First-principles data

Calculations on Ga₄Al₃P₂As₅ (Imm2) with TASK yield an electron effective mass of 0.26 electron masses.
Calculations on CO₂ (Pbcn) (-2.25% biaxial strain in the (100) plane, other dimensions held) with LDA yield a calculated smallest direct gap of 6.338 eV.
Calculations on W₂CoNiAl₄ (P4/mmm) with PBEsol yield a density of states within about 0.2 eV of the Fermi level of 0.385 states/eV per atom.
Calculations on CoNi₂Ge (P4/mmm) with LDA yield a lowest optical phonon at the zone centre (negative if imaginary) of 174.8 cm⁻¹.